Calculated properties

According to r2SCAN, ScMnPt2 [I4/mmm] has a Mn-site μ_spin magnitude (incl. SOC) of 4.15 μ_B, a Pt-site μ_spin magnitude (incl. SOC) of 0.16 μ_B and a total spin mag. moment incl. SO coupling of 4.49 μB per formula unit.
According to r²SCAN+U, BiMnCrO6 [P42nm] has a Mn-site μ_spin magnitude (incl. SOC) of 2.58 μ_B and a Cr-site μ_spin magnitude (incl. SOC) of 2.37 μ_B.
At the r2SCAN level, NaTl2CuF8 [P-1] shows a Cu-site μ_spin magnitude (incl. SOC) of 0.66 μ_B.
According to r²SCAN+rVV10, Cs2NaAmBr6 [Fm-3m] has an Am-site μ_spin magnitude (incl. SOC) of 5.62 μ_B and a total spin mag. moment incl. SO coupling of 5.84 μB per formula unit.
According to r2SCAN, VCr2Ir5 [Immm] has a V-site μ_spin magnitude (incl. SOC) of 0.27 μ_B and a total spin mag. moment incl. SO coupling of 0.73 μB per formula unit.
According to r²SCAN+U, Na2SrUF8 [I-4m2] has a U-site μ_spin magnitude (incl. SOC) of 1.61 μ_B and a total spin mag. moment incl. SO coupling of 1.90 μB per formula unit.
According to r2SCAN, Ta2FeRu [Fm-3m] has a Fe-site μ_spin magnitude (incl. SOC) of 2.01 μ_B, a Ru-site μ_spin magnitude (incl. SOC) of 0.16 μ_B and a total spin mag. moment incl. SO coupling of 1.70 μB per formula unit.
At the r²SCAN+rVV10 level, Na2AcPuTe4 [P2/m] shows a Pu-site μ_spin magnitude (incl. SOC) of 4.80 μ_B and a total spin mag. moment incl. SO coupling of 4.87 μB per formula unit.
According to r2SCAN, PdRhIrO6 [P-31c] has a Pd-site μ_spin magnitude (incl. SOC) of 0.21 μ_B, a Rh-site μ_spin magnitude (incl. SOC) of 0.34 μ_B, an Ir-site μ_spin magnitude (incl. SOC) of 0.55 μ_B, an O-site μ_spin magnitude (incl. SOC) of 0.14 μ_B and a total spin mag. moment incl. SO coupling of 1.83 μB per formula unit.
At the r2SCAN level, Na2U2VS6 [C2/m] shows a U-site μ_spin magnitude (incl. SOC) of 1.87 μ_B, a V-site μ_spin magnitude (incl. SOC) of 2.27 μ_B and a total spin mag. moment incl. SO coupling of 6.77 μB per formula unit.
According to r2SCAN, Fe4Rh4Pt5 [I4/m] has a Fe-site μ_spin magnitude (incl. SOC) of 3.41 μ_B, a Rh-site μ_spin magnitude (incl. SOC) of 0.78 μ_B, a Pt-site μ_spin magnitude (incl. SOC) of 0.38 μ_B and a total spin mag. moment incl. SO coupling of 18.17 μB per formula unit.
At the r²SCAN+U level, Sr3TiTaO7 [Imm2] shows a Ti-site μ_spin magnitude (incl. SOC) of 0.45 μ_B and a total spin mag. moment incl. SO coupling of 0.72 μB per formula unit.
According to r2SCAN, Hf3VFe4 [P4/mmm] has a Hf-site μ_spin magnitude (incl. SOC) of 0.33 μ_B, a V-site μ_spin magnitude (incl. SOC) of 1.68 μ_B and a total spin mag. moment incl. SO coupling of 2.50 μB per formula unit.
At the r²SCAN+U level, TlMgNpBr6 [P-31c] shows a Np-site μ_spin magnitude (incl. SOC) of 3.66 μ_B and a total spin mag. moment incl. SO coupling of 3.89 μB per formula unit.
According to r2SCAN, HfFeGa5 [P4/mmm] has a Fe-site μ_spin magnitude (incl. SOC) of 1.73 μ_B.
At the r²SCAN+rVV10 level, RbCoTiTe3 [P21/m] shows a Co-site μ_spin magnitude (incl. SOC) of 1.86 μ_B.
At the r2SCAN level, Ti2Te3 [C2/m] shows a Ti-site μ_spin magnitude (incl. SOC) of 0.91 μ_B and a total spin mag. moment incl. SO coupling of 1.98 μB per formula unit.
At the r²SCAN+U level, CdScPuO6 [P-31c] shows a Pu-site μ_spin magnitude (incl. SOC) of 1.12 μ_B and a total spin mag. moment incl. SO coupling of 0.96 μB per formula unit.
At the r²SCAN+rVV10 level, K3NaNp2Te6 [C2/m] shows a Np-site μ_spin magnitude (incl. SOC) of 3.10 μ_B.
At the r2SCAN level, HgPdF4 [P21/c] shows a Pd-site μ_spin magnitude (incl. SOC) of 1.36 μ_B.
According to r²SCAN+U, CoCrWO6 [P42nm] has a Cr-site μ_spin magnitude (incl. SOC) of 2.36 μ_B.
At the r2SCAN level, Fe3ZnSb12 [R-3] shows a Fe-site μ_spin magnitude (incl. SOC) of 1.66 μ_B.
According to r2SCAN, HfCoIrGa [F-43m] has a Co-site μ_spin magnitude (incl. SOC) of 1.48 μ_B.
According to r2SCAN, Fe2HfIn [Pmma] has a Hf-site μ_spin magnitude (incl. SOC) of 0.30 μ_B.
At the r²SCAN+rVV10 level, CsPu2Cl6 [C2/m] shows a Pu-site μ_spin magnitude (incl. SOC) of 4.92 μ_B and a total spin mag. moment incl. SO coupling of 10.71 μB per formula unit.
According to r2SCAN, VMnNiPt [Pmmm] has a V-site μ_spin magnitude (incl. SOC) of 1.82 μ_B, a Mn-site μ_spin magnitude (incl. SOC) of 3.43 μ_B, a Ni-site μ_spin magnitude (incl. SOC) of 0.39 μ_B and a total spin mag. moment incl. SO coupling of 1.82 μB per formula unit.
According to r2SCAN, CeCdTl [P63/mmc] has a Ce-site μ_spin magnitude (incl. SOC) of 1.24 μ_B.
At the r²SCAN+U level, PbCuF6 [P-1] shows a Cu-site μ_spin magnitude (incl. SOC) of 0.82 μ_B.
According to r²SCAN+U+rVV10, Cu2U3O8(CO3)2(OH)2·4H2O [P-1] has a Cu-site μ_spin magnitude (incl. SOC) of 0.75 μ_B and a total spin mag. moment incl. SO coupling of 2.00 μB per formula unit.
At the r²SCAN+rVV10 level, ScPuBr4 [P-1] shows a Sc-site μ_spin magnitude (incl. SOC) of 0.61 μ_B and a Pu-site μ_spin magnitude (incl. SOC) of 5.11 μ_B.
At the r2SCAN level, Fe2PdPt3 [Fddd] shows a Fe-site μ_spin magnitude (incl. SOC) of 3.38 μ_B, a Pd-site μ_spin magnitude (incl. SOC) of 0.22 μ_B, a Pt-site μ_spin magnitude (incl. SOC) of 0.36 μ_B and a total spin mag. moment incl. SO coupling of 7.75 μB per formula unit.
According to r²SCAN+rVV10, Fr2VS2 [Ibam] has a V-site μ_spin magnitude (incl. SOC) of 2.04 μ_B.